Simulation summary

* m-HfO₂, complex of a C atom occupying an O lattice site and a Si atom occupying a Hf lattice site, charge +3, spin 1/2, on the O site with 3 Hf at a mean 2.08 Å, about C1 symmetry, nucleus: Si with 4 O at 1.71 to 1.83 Å and 1 C at 1.84 Å, part of the defect, 1.84 Å from the atom with the most spin: PBEsol on HSE06 geometries integrated spin magnetization in the atom's Voronoi volume 0.026 electrons
* reactant complex of the gas-phase abstraction Ru(C2H5)Cp(CO)2 + NH2 → Ru(C2H4)Cp(CO)2 + NH3, spin-1/2 state: r²SCAN-D4//ωB97X-D3(BJ) (remark: not checked against measurements) enthalpy relative to the separated reactants at 298 K -9.4 kJ mol⁻¹
* aqueous Ga-O scission with the HF/H₃O⁺ pair as the etchant (Ga(OH)₂(H₂O)-OGa(OH)₂(H₂O) cluster for Ga₂O₃), 1 M pre-complexed etchant, +3 explicit H2O, new metal-ligand bond forms first: r²SCAN-D4/SMD//B3LYP-D4 (remark: this method missed its lab check; includes the metal's uptake of water; the metal may hold too few waters; forms with a further bridge, which can be much lower, were left out) reactant-complex free energy at 25 °C, referenced to the free reactants -42.1 kJ mol⁻¹, relative Gibbs energy of TS1 (Ga-F formation, 25 °C, separated reactants taken as zero) -16.4 kJ mol⁻¹, free energy at 25 °C of the intermediate with the bond unbroken and a new non-aqua ligand on the metal centre, relative to the isolated reactants -87.7 kJ mol⁻¹, relative Gibbs energy of TS2 (Ga-O cleavage and H transfer, 25 °C, separated reactants = 0) -39.2 kJ mol⁻¹, G(product complex) − G(separated reactants) at 25 °C -52.9 kJ mol⁻¹
* hydroxylated rutile SnO2(110), with 4.7 terminal OH and 4.7 bridging OH per nm², after adsorbing 1.6 HCl per nm², reaction HCl(g) → HCl(surface, split or whole), surface unit cell of 1.29 nm²: RPBE//r²SCAN+rVV10 (remark: not checked against measurements; sensitive to the slab's thickness) cumulative average reaction energy up to this coverage, starting from zero -0.70 eV, average reaction energy from 0.8 per nm² to this coverage -0.79 eV
* gas-phase reaction SeMe(OSiMe3) → SeMe + OSiMe3: ωB97M(2)//PBE0-D3(BJ) (remark: not checked against measurements) ΔH_diss(298 K) of the bond 282.0 kJ mol⁻¹
* hydroxylated monoclinic ZrO₂(-111) with 4.5 bridging OH nm⁻², reaction O-H* + HfCl4 → O-HfCl3* + HCl at a full inhibitor layer of butylphosphonic acid (bound by BuPO3H2 + OH* → PC4H10O3* + H2O; 4.5 per nm²), less one molecule per cell,, supercell area 1.33 nm², p_gas = 10 Pa: transition-state theory on rev-vdW-DF2//r²SCAN+rVV10 (remark: not checked against measurements; from a constrained structure, not a true saddle; the reference layer relaxed to a lower form; the true top may be higher; with estimated vibrations) base-10 logarithm of the unimolecular rate constant from the adsorbed state in s⁻¹ at 250 °C 3.5
* an adlayer of CH3O on Al-terminated Al3Ta(110), 1.4 nm² cell: rev-vdW-DF2 (remark: not checked against measurements; the surface itself rearranges; lies above a mixture of thinner and denser layers in rev-vdW-DF2) average formation energy ΔE_form per adsorbed species at 12.2 adsorbates/nm², with gaseous CH₄, H₂O and H₂ as references 0.10 eV
* Al (Fm-3m), [11-2]-oriented open step edge on the (111) face, vicinal (465), 14.2 Å terraces, step height 1 ML, no reconstruction, Al site with CN = 6 for r_cut = 3.41 Å: GGA-PBEsol displacement Δz from the ideal bulk site along the outward normal of the vicinal surface -0.10 angstrom, average change from bulk in the lengths of bonds to neighboring atoms -2.5 %
* gas-phase dissociation C6H5I⁻ → Ph⁻ + I, parent molecule: iodobenzene: ωB97M-V//ωB97X-D3(BJ) (remark: not checked against measurements) 0 K dissociation energy 2.10 eV
* the gas-phase reaction Sn(OiPr)4 → SnH(OiPr)3 + Me2CO: PBE0-D3(BJ) (remark: not checked against measurements) one-step enthalpic barrier at 298 K 174.5 kJ mol⁻¹, activation entropy ΔS‡ at T = 298 K and p = 1 bar for a single step 18 J/(mol K)
* tetragonal (P42/nmc) Hf0.5Zr0.5O2 with Y on 6.25% of the cation sites and compensating vacancies on 1.56% of the O sites, clamped to the polar phase's (001) plane at +1% biaxial strain, in its own lowest orientation, one quasi-random Hf15Zr15Y2O63 cell: DFT-LDA (remark: the same calculation in r2SCAN+rVV10 missed its lab check; the tetragonal cell is distorted, and is tetragonal only on average) mean static dielectric constant at fixed strain 37.4, clamped out-of-plane static dielectric constant with the c axis lying in the film plane 44.2, lowest principal low-frequency permittivity at constant strain, electronic plus ionic 22.9, intermediate principal component of the static permittivity tensor (clamped) 33.8, largest principal static relative permittivity ε^S 55.4
* Co (Fm-3m), interstitial O diffusion, ferromagnetic state, at 1 bar H₂O and 1 bar H₂, dilute-solution approximation, ignoring compound formation: RPBE + harmonic transition-state theory (remark: this method missed its lab check on diffusivities) log10 permeability in atoms/(m·s) at 100 °C -23.4, log10 permeability in atoms/(m·s) at 400 °C -3.8, log10 permeability in atoms/(m·s) at 800 °C 5.4
* Y₃Al₅O₁₂ garnet, W atom occupying an Al lattice site, 16a site, CN = 6 (O), d_avg = 1.92 Å: r²SCAN with HSE06 band edges (remark: the carriers may be the host's own; a charge may not be stable) minimum stable charge q_min -1 e
* amorphous InGaZnO4 of low density (4.75 g/cm³), Zn atom (with a share of the trapped electrons; neighbours O at 1.96, 1.98 and 2.12 Å; nearest metal In at 2.58 Å; 1.74 Å from the defect) at an O vacancy (charge 0; the missing O was bonded to 1 In, 1 Ga and 1 Zn; nearest metals In at 1.5 Å, Zn at 1.7 Å, Ga at 2.7 Å, Zn at 2.9 Å and Zn at 3.5 Å): r²SCAN (remark: not checked against measurements; a learned potential made the glass; includes a lasting rearrangement of the glass; with the core hole its sign may differ) Zn 1s binding energy shift in the initial-state approximation, relative to the Zn mean in the pristine film 0.10 eV, initial-state chemical shift of the Zn 1s XPS binding energy from the same atom's defect-free value 0.47 eV
* CHNC/Ru(10-11): rev-vdW-DF2 q_Bader(ads) -0.92 e, change in work function due to adsorption of one adsorbate per 0.93 nm² -0.20 eV, largest harmonic frequency of the adsorbed species 3012 cm-1
* near-interface Ge dangling bond backed by three Ge, GeO₂ on Ge(001), 0.9 Å into the Ge from interface 1, total charge 0, reaction: Ge• + H2 → Ge-H + H: r²SCAN+rVV10 (remark: one path at one site in one model; the end is hardly a minimum; not checked against measurements) backward barrier 0.01 eV, energy change of the reaction (products minus reactants) 1.45 eV
* otherwise Cl-covered Si(001)-2×1, reaction Ge2H6(g) → GeH3* + GeH3* (dissociative adsorption) at the two atoms of one dimer (bare Si and bare Si), 2.36 nm² cell: r²SCAN+rVV10 TS bond distance Ge-Si, shorter of the two bonds formed in the reaction 2.57 angstrom, TS bond distance Ge-Si, longer of the two bonds formed in the reaction 3.39 angstrom, R(Ge-Ge) in the transition-state geometry, bond broken 2.61 angstrom, lower limit of the transition-state imaginary frequency 346 cm-1
* the reaction tmm* → CH2C(CH)CH2* + H* on Si-terminated tetragonal MoSi2(112), tmm: trimethylenemethane: harmonic transition-state theory on r²SCAN+rVV10//rev-vdW-DF2 (remark: the same calculation in rev-vdW-DF2 missed its lab check on barriers) 200 °C forward rate constant, log10(k/s⁻¹) 1.0, 300 °C forward rate constant, log10(k/s⁻¹) 3.1, 400 °C forward rate constant, log10(k/s⁻¹) 4.5, log10 of the reverse rate constant in s⁻¹ at 300 °C, per site at unit coverages 2.8
* a single Al adatom on bare β-Mo2N(001): rev-vdW-DF2 (remark: the same calculation in r2SCAN+rVV10 missed its lab check on metal adatoms) E_ad, free-atom reference (negative for exothermic adsorption) -3.769 eV
* an isolated pair of neutral Kr and Mo atoms, lowest electronic state found: scalar-relativistic r²SCAN HOMO energy at 1.3 Å -4.12 eV, HOMO energy at 1.4 Å -4.48 eV, HOMO energy at 1.5 Å -4.23 eV, HOMO energy at 1.6 Å -3.98 eV, HOMO energy at 1.8 Å -3.55 eV, HOMO energy at 2 Å -3.29 eV
* NiAl (Pm-3m), vacancy-mediated Pd diffusion, substitutional on the Al site, paired with V_Al: r²SCAN (remark: not checked against measurements) solute–vacancy binding enthalpy at 0 K (positive when the pair is bound) 0.27 eV
* perovskite-phase SrTiO₃ with Hf occupying 1 of the Ti sites in 4 formula units, (111) film clamped to the lattice of SrRuO3, space group P1, pseudocubic axes a ≤ b ≤ c, single domain at 0 K and fixed strain: r²SCAN+rVV10 with PBEsol's Born charges and ε∞ (remark: this method missed its lab check; for one orientation of the dopants; seems to include a switch that may be irreversible; the cell is polar, so this may be a frozen ferroelectric's response; omits the quantum motion that keeps real SrTiO3 non-polar) out-of-plane ε_r between E = −1 and +1 MV/cm 147, out-of-plane ΔP at 1 MV/cm (stiffer polarity) 11.19 μC cm⁻², volumetric energy storage density (ESD) at 1 MV/cm across the film thickness in the stiffer bias polarity 4.51 J/cm³
* anatase TiO₂, Cl interstitial, under the most favourable growth conditions for the dopant, Δμ_Cl = -1.2 eV relative to the elemental phase: r²SCAN with HSE06 band edges (remark: a lower state may be missing; not checked against measurements) formation energy (charge +3, Fermi level at VBM) -0.49 eV, formation energy (charge +2, Fermi level at VBM) 1.75 eV, formation energy (charge +1, Fermi level at VBM) 2.94 eV, formation energy (charge 0, Fermi level at VBM) 5.26 eV, formation energy (charge -1, Fermi level at VBM) 7.36 eV, defect formation energy at mid-gap 4.75 eV
* aqueous conversion of [TiOF2(OH)2]²⁻ (distorted square pyramidal, singlet) to [TiF2(OH)4]²⁻ (octahedral, singlet), any H2O consumed or released counted as liquid water: LC-ωPBE-D3(BJ)/SMD//B3LYP-D4 with no outer waters (remark: not checked against measurements) standard Gibbs energy change (ΔG°, 25 °C) 28.0 kJ mol⁻¹